Task: estimate the PBEsol result for NiAs-type SnCu.
Answer: Drude plasma energy ħω_p averaged over directions 9.021 eV, free-carrier plasma energy in the ab plane 9.489 eV, Drude ħω_p (c-axis component) 8.003 eV, ⟨ρλ⟩ (orientational average) 7.068 10⁻¹⁶ Ω m², in-plane ρ_0 × λ (⊥ c) 6.530 10⁻¹⁶ Ω m² and bulk resistivity × MFP, c direction 8.462 10⁻¹⁶ Ω m²

Q: What does r2SCAN give for hcp Zn [P63/mmc] (biaxially strained by +2.4% in the (0001) plane)?
A: The Drude plasma energy ħω_p averaged over directions is 9.213 eV, the free-carrier plasma energy in the ab plane is 7.886 eV, the Drude ħω_p (c-axis component) is 11.41 eV, the ⟨ρλ⟩ (orientational average) is 8.917 10⁻¹⁶ Ω m², the in-plane ρ_0 × λ (⊥ c) is 11.10 10⁻¹⁶ Ω m² and the bulk resistivity × MFP, c direction is 6.401 10⁻¹⁶ Ω m².
In experiments on unstrained Zn (P63/mmc), the plasma energy is 10.01 eV and the plasma energy is 10 eV.

Task: estimate the PBEsol result for AgCuIn2 [P3m1].
Answer: Drude plasma energy ħω_p averaged over directions 8.107 eV, free-carrier plasma energy in the ab plane 8.260 eV, Drude ħω_p (c-axis component) 7.791 eV, ⟨ρλ⟩ (orientational average) 9.021 10⁻¹⁶ Ω m², in-plane ρ_0 × λ (⊥ c) 8.635 10⁻¹⁶ Ω m² and bulk resistivity × MFP, c direction 9.906 10⁻¹⁶ Ω m²

Q: What does r2SCAN give for D022 NbPd3 [I4/mmm] (remark: doubtful: the differences between the cells may be largely numerical noise or rounding)?
A: The Drude plasma energy ħω_p averaged over directions is 4.544 eV and the ⟨ρλ⟩ (orientational average) is 13.31 10⁻¹⁶ Ω m².

Q: What does PBE give for B2 OsSi?
A: The Drude plasma energy ħω_p averaged over directions is 6.269 eV, the ⟨ρλ⟩ (orientational average) is 15.20 10⁻¹⁶ Ω m² and the average Fermi velocity is 8.466 10⁵ m/s.

Q: What does LDA give for CsCl-type YRh (remark: doubtful)?
A: The Drude plasma energy ħω_p averaged over directions is 4.334 eV.

Task: estimate the PBEsol result for YAuGe [P63mc] (on the lattice of LuAuGe).
Answer: Drude plasma energy ħω_p averaged over directions 1.506 eV, free-carrier plasma energy in the ab plane 1.658 eV, Drude ħω_p (c-axis component) 1.141 eV, ⟨ρλ⟩ (orientational average) 90.42 10⁻¹⁶ Ω m², in-plane ρ_0 × λ (⊥ c) 82.53 10⁻¹⁶ Ω m² and bulk resistivity × MFP, c direction 111.8 10⁻¹⁶ Ω m²

Q: What does r2SCAN give for SrCd [Pm-3m] (+2.25% shear strain between [001] and [110]) (remark: doubtful: the differences between the cells may be largely numerical noise or rounding)?
A: The Drude plasma energy ħω_p averaged over directions is 5.144 eV and the ⟨ρλ⟩ (orientational average) is 14.10 10⁻¹⁶ Ω m².

Task: estimate the PBEsol result for Pt2Cu3 [P-3m1].
Answer: Drude plasma energy ħω_p averaged over directions 3.643 eV, free-carrier plasma energy in the ab plane 2.550 eV, Drude ħω_p (c-axis component) 5.178 eV, ⟨ρλ⟩ (orientational average) 17.03 10⁻¹⁶ Ω m², in-plane ρ_0 × λ (⊥ c) 22.92 10⁻¹⁶ Ω m² and bulk resistivity × MFP, c direction 11.25 10⁻¹⁶ Ω m²

Q: What does r2SCAN give for Ag2CuAl [I-4m2]?
A: The Drude plasma energy ħω_p averaged over directions is 8.446 eV, the free-carrier plasma energy in the ab plane is 8.834 eV, the Drude ħω_p (c-axis component) is 7.611 eV, the ⟨ρλ⟩ (orientational average) is 8.520 10⁻¹⁶ Ω m², the in-plane ρ_0 × λ (⊥ c) is 7.906 10⁻¹⁶ Ω m² and the bulk resistivity × MFP, c direction is 10.09 10⁻¹⁶ Ω m².

Q: What does PBE give for CsCl-type IrAl?
A: The Drude plasma energy ħω_p averaged over directions is 4.393 eV and the ⟨ρλ⟩ (orientational average) is 22.80 10⁻¹⁶ Ω m².

Q: What does PBEsol give for B32 LiAl (uniaxial strain ε = +1% along [110]) (remark: doubtful)?
A: The Drude plasma energy ħω_p averaged over directions is 3.108 eV and the ⟨ρλ⟩ (orientational average) is 30.41 10⁻¹⁶ Ω m².